First-principles data

Se7 Te1 V1 W3 (space group P3m1) was studied in PBEsol+SOC, where its average DOS within approximately ±0.4 eV of the Fermi level equals 0.225 states/eV per atom, its largest local magnetic moment (spin contribution) equals 0.770 μ_B and its magnitude of the largest atomic orbital magnetic moment equals 0.014 μ_B.
Within PBEsol+SOC, As1 Sb1 Y1 (space group P4/nmm) is found to have an average DOS within approximately ±0.4 eV of the Fermi level of 0.601 states/eV per atom.
Cu1 In8 Ni2 Pd1 (space group P422) was studied in GGA-PBEsol, where its average DOS within approximately ±0.4 eV of the Fermi level equals 0.453 states/eV per atom, its elastic stiffness constant C11 equals 127.2 GPa, its elastic stiffness constant C12 equals 73.79 GPa, its elastic stiffness constant C13 equals 74.38 GPa, its elastic stiffness constant C33 equals 110.6 GPa and its longitudinal wave speed cL in a polycrystal equals 3.714 km s⁻¹.
Within MGGAC, TiFeIrZn (space group F-43m) (spins up-up-down-down) is found to have an average DOS within approximately ±0.4 eV of the Fermi level of 0.751 states/eV per atom and a largest local magnetic moment (spin contribution) of 2.631 μ_B.
Nb1 Pt4 Se8 Te2 (space group P3m1) (biaxially strained by +2.4% in the (0001) plane) was studied in r²SCAN, where its average DOS within approximately ±0.4 eV of the Fermi level equals 0.341 states/eV per atom.
Ga2Al6N4Sb3As (space group Cm) was studied in LDA, where its average DOS within approximately ±0.4 eV of the Fermi level equals 0.251 states/eV per atom.
Hf2 Mo1 N6 Nb3 (space group Amm2) (biaxially strained by -1% in the (001) plane) was studied in GGA-PBEsol, where its average DOS within approximately ±0.4 eV of the Fermi level equals 0.358 states/eV per atom, its strain energy per atom equals 4.456 meV/atom and its mean in-plane normal stress in the tension-positive convention equals -6.613 GPa.
CrTi2NbN4 (space group Cm) (spins parallel) was studied in OFR2, where its average DOS within approximately ±0.4 eV of the Fermi level equals 0.401 states/eV per atom, its spin polarization ratio near the Fermi energy equals -5.18 % and its largest local magnetic moment (spin contribution) equals 2.296 μ_B.
Nb11Ru (space group Immm) (+3% uniaxial strain along [010]) was studied in GGA-PBEsol, where its average DOS within approximately ±0.4 eV of the Fermi level equals 1.100 states/eV per atom, its strain energy per atom equals 9.621 meV/atom and its longitudinal stress in uniaxial tension (+) or compression (−) equals 6.280 GPa.
Within LDA, Mn1 Sn2 Te4 (space group C2/m) (spiral order, spins rotating in 120° steps) is found to have an average DOS within approximately ±0.4 eV of the Fermi level of 0.505 states/eV per atom, a largest local magnetic moment (spin contribution) of 3.543 μ_B and an E − E(FM start) of -16.14 meV per Mn atom.
Cu2 La3 O7 (space group I4/mmm) (in the unit cell of La3Pd2O7) was studied in r²SCAN, where its average DOS within approximately ±0.4 eV of the Fermi level equals 0.212 states/eV per atom.
Within N12, La1 Si2 Sr1 Zn2 (space group C2/m) is found to have an average DOS within approximately ±0.4 eV of the Fermi level of 0.506 states/eV per atom.
Within GGA-PBEsol, Ag3Te6BrCl2 (space group P1) (at 3 GPa) (remark: doubtful: the average over energy may be far from the value at the Fermi level itself, and can even change the other way) is found to have an average DOS within approximately ±0.4 eV of the Fermi level of 0.240 states/eV per atom.
Within GGA-PBEsol, Pt7 V6 (space group R-3m) is found to have an average DOS within approximately ±0.4 eV of the Fermi level of 1.004 states/eV per atom, a spin polarization ratio near the Fermi energy of 18.49 % and a largest local magnetic moment (spin contribution) of 1.918 μ_B.
Within GGA-PBEsol, Ca3 Mo2 O7 (space group I4/mmm) (in the unit cell of Ca3Mn2O7) is found to have an average DOS within approximately ±0.4 eV of the Fermi level of 0.332 states/eV per atom.
Within r²SCAN, Co4 Mo3 Ni5 (space group P4/mmm) (uniaxial strain ∥ [110]: -1.5%) is found to have an average DOS within approximately ±0.4 eV of the Fermi level of 1.251 states/eV per atom, a strain energy per atom of 2.409 meV/atom and a longitudinal stress in uniaxial tension (+) or compression (−) of -4.713 GPa.
Cr2 Pt9 Ti1 (space group P4/mmm) was studied in AM05, where its average DOS within approximately ±0.4 eV of the Fermi level equals 0.905 states/eV per atom, its spin polarization ratio near the Fermi energy equals 51.86 % and its largest local magnetic moment (spin contribution) equals 2.870 μ_B.
Within GGA-PBEsol, Cu3Ag2Zn (space group Cmmm) (on the lattice of Au3Ag2Zn) is found to have an average DOS within approximately ±0.4 eV of the Fermi level of 0.320 states/eV per atom.
Cu5Au5Sn2 (space group P2) (at 5 GPa) was studied in GGA-PBEsol, where its average DOS within approximately ±0.4 eV of the Fermi level equals 0.284 states/eV per atom.
Se8 V1 W3 (space group Pmm2) (biaxially strained by -1.5% in the (010) plane) was studied in GFN1-xTB (tight binding), where its average DOS within approximately ±0.4 eV of the Fermi level equals 0.427 states/eV per atom, its strain energy per atom equals 4.116 meV/atom and its mean in-plane normal stress in the tension-positive convention equals -2.500 GPa.
beta-Mn-type Mo3Al2C (uniaxial strain ∥ [111]: +1.6%) was studied in r²SCAN, where its average DOS within approximately ±0.4 eV of the Fermi level equals 0.633 states/eV per atom, its strain energy per atom equals 3.076 meV/atom and its longitudinal stress in uniaxial tension (+) or compression (−) equals 4.974 GPa.
Hf2 O8 Ti1 V1 (space group C222) was studied in GGA-PBEsol, where its average DOS within approximately ±0.4 eV of the Fermi level equals 0.289 states/eV per atom, its spin polarization ratio near the Fermi energy equals 90.38 % and its largest local magnetic moment (spin contribution) equals 0.919 μ_B.
Ge3 Zr5 (space group P63/mcm) (12 GPa) was studied in mBEEF, where its average DOS within approximately ±0.4 eV of the Fermi level equals 0.448 states/eV per atom.
Magnéli phase Ti9O17 (biaxially strained by -2% in the (010) plane) was studied in BEEF-vdW, where its average DOS within approximately ±0.4 eV of the Fermi level equals 0.508 states/eV per atom.